Computed values

crystal & symmetry & system & functional & remark & result \\
\hline
GaInN$_2$(010) surface & Pmc2$_1$, #26 & 17.7 Å thick film & PBE & - & mean distance to the nearest neighbour 2.008 Å; distance between the film's outermost nuclei 15.59 Å; shortest distance between two atoms 1.955 Å \\
AlIn$_5$N$_6$ & P3m1, #156 & Va$_{In}^{×}$ (site 2 of 5), pure-element reservoirs, 36-atom supercell & LDA & doubtful: it includes the strain energy of another functional's geometry & formation energy 6.86 eV \\